Simulation summary

[PBE] InGaPAs (P3m1), on the lattice of InGaPSb: calculated VBM–CBM gap = 0.00 eV
[PBE+D4] Zn2GaAl3O8 (Cm), -4.5% biaxial strain in the (010) plane, other dimensions held: calculated VBM–CBM gap = 2.99 eV